First-principles data

manganese(II) dicyanamide (P42/mnm)
functional: PET-OMat-S+D3(BJ) (machine-learned potential)
remark: not the ground state
enthalpy of formation: 0.17 eV per atom

B4La2Rh5 (Fmmm)
functional: MACE-MPA-0 (machine-learned potential)
enthalpy of formation: -0.71 eV per atom

Ac2Cl8CsK (Imma)
functional: PET-MAD-S 1.6 (machine-learned potential)
enthalpy of formation: -2.57 eV per atom

GaInSSe (P2/m)
functional: LDA
remark: doubtful: it includes the strain energy of another functional's geometry
enthalpy of formation: -0.56 eV per atom

C2O6SrZn (R-3)
functional: WC
enthalpy of formation: -1.89 eV per atom

CaCu4Mg2 (I4/mcm)
functional: GGA-PBEsol
enthalpy of formation: -0.07 eV per atom

Co5Ti (Cmmm)
functional: r²SCAN
remark: doubtful
enthalpy of formation: -0.12 eV per atom

Co11Pd3 (P3m1)
functional: TM
remark: doubtful: it includes the strain energy of another functional's geometry
enthalpy of formation: 0.07 eV per atom

Cu2O4Y (I41/a)
functional: BLYP
remark: doubtful: it includes the strain energy of another functional's geometry
enthalpy of formation: -1.74 eV per atom

B3GaP4 (Amm2)
functional: r²SCAN-L
enthalpy of formation: -0.15 eV per atom

CFeLaN (P4/nmm)
functional: r²SCAN
enthalpy of formation: -0.52 eV per atom

MgPb3Se6Sn2 (P3m1)
functional: PET-OMAD-S (machine-learned potential)
enthalpy of formation: -0.61 eV per atom

Mo5NbTa2 (I4/mmm)
functional: GGA-PBEsol
enthalpy of formation: -0.15 eV per atom

PSc2Te2 (R-3m), 2D slab, 1L nanosheet
functional: HSE06+D3(BJ)
remark: doubtful: it includes the strain energy of another functional's geometry
enthalpy of formation: -1.22 eV per atom

Zr3Ti5Cd4Au4 (Pm)
functional: GGA-PBEsol
enthalpy of formation: -0.27 eV per atom

Cl4FrK2Rb (P2/m)
functional: HSE
enthalpy of formation: -2.02 eV per atom